Computed values

[r2SCAN] In at the Σ11 (332)[1-10] symmetric tilt grain boundary of fcc Cu, Cu substitutional site, 3.6 Å off the boundary plane, 1 solute/1.20 nm² (remark: this method missed its lab check): dopant or impurity segregation energy, bulk Cu substitutional site as zero (negative if trapped) = -0.33 eV